DFT results

Compound; Space group; System; Functional; Remark; Result
α-quartz SiO2; P3221; Ir on Si's site, net spin 1 μB at charge +2 and 0 μB at charge +1; r²SCAN; "one charge would lose its carrier to a band; from an extrapolated curve; such barriers missed their lab check, and real ones can be far lower"; hole capture barrier from Marcus theory (initial charge state +1) 0.43 eV
the gas-phase dissociative ionization e⁻ + TeH(NCO) → Te(NCO) + H⁺ + 2 e⁻; -; -; PBE0-D3(BJ)//ωB97X-D3(BJ); not checked against measurements; thermodynamic energy threshold E_thr at 0 K 16.14 eV
wurtzite Al0.75Sc0.25N with La on 16.7% of the cation sites; -; (0001) film at -1% biaxial strain, one quasi-random Al28Sc12La8N48 cell, lowest unconstrained path found for polarization reversal in 48 formula units; HSE06 on r2SCAN+rVV10 geometries; the saddle is unconfirmed; computed band gap (at the transition state) 2.94 eV
the gas-phase ligand exchange TaCl5 + AlH3 → TaHCl4 + AlH2Cl; -; -; ωB97M-V//ωB97X-D3(BJ); not checked against measurements; "enthalpy of reaction at 298 K -46.8 kJ mol⁻¹; reaction Gibbs free energy (T = 100 °C, p = 1 bar) -57.5 kJ mol⁻¹; reaction Gibbs free energy (T = 200 °C, p = 1 bar) -60.6 kJ mol⁻¹; reaction Gibbs free energy (T = 300 °C, p = 1 bar) -63.6 kJ mol⁻¹; reaction Gibbs free energy (T = 400 °C, p = 1 bar) -66.6 kJ mol⁻¹"
Mo(N(CH3)2)4 adsorbed on Mo/Si-terminated tetragonal MoSi2(110); -; -; detailed balance with unit sticking on rev-vdW-DF2; this method missed its lab check on binding energies; "log10 of the desorption rate constant in s⁻¹ at 200 °C -19.5; log10 of the desorption rate constant in s⁻¹ at 300 °C -12.0; log10 of the desorption rate constant in s⁻¹ at 400 °C -6.7"
two H sitting in one O vacancy of amorphous In-Ga-Zn oxide having In:Ga:Zn = 5:1:3; -; 6 sampled electron trap sites, EF at the CBM; HSE06 (relaxed in HSE06); "a learned potential made the glass; not checked against measurements"; fraction of sites with stable charge state +2 100 %
clean Si(001)-2×1, strained by −3.0% in its plane; -; reaction SiH2Cl2(g) → SiHCl2* + H* (dissociative adsorption) at the two atoms of one dimer (bare Si and bare Si), 2.22 nm² cell; transition-state theory on rev-vdW-DF2//r2SCAN+rVV10; r2SCAN+rVV10 missed its lab check on barriers; "log10(k/s⁻¹) from the adsorbed state at 800 °C 10.2; log10(k/s⁻¹) from the adsorbed state at 1000 °C 10.5"
amorphous In-Zn mixed oxide with a molar In-to-Zn ratio of 5:1; -; "In atom (with a share of the trapped electrons; neighbours O at 2.04, 2.06, 2.08 and 2.13 Å; nearest metal In at 3.02 Å; 2.73 Å from the defect) at an O vacancy (charge 0; the missing O was bonded to 3 In and 1 Zn; nearest metals In at 1.8 Å, Zn at 2.4 Å, In at 2.6 Å, In at 2.7 Å and In at 3.0 Å)"; HSE06 ΔSCF on r2SCAN geometries; "not checked against measurements; a learned potential made the glass; it may ionize in a larger cell"; In 3d core-level binding energy shift relative to the In average in the defect-free film 0.36 eV